Simulation summary

compound; space group; system; functional; result
CsRbSe2; P-62m; -; G0W0@r2SCAN; calculated G₀W₀ quasiparticle band gap 3.30 eV
Sr3FeGaO6; Cmcm; oxygen self-interstitial (O_{i}); r2SCAN+U; "O binding energy (one added atom) 0.60 eV; relaxation volume of one O interstitial 1.2 Å3; Δμ_tot of the cell upon incorporation of a single O atom 0.00 μ_B; magnitude of the relaxation volume of a single O interstitial 1.2 Å3"
TaMo5HTe8; P-1; (001) surface; DFT-r2SCAN; specific surface energy 0.29 J m-2
RbBa7Hf8N16; Amm2; -; DFT-r2SCAN; B_0 106 GPa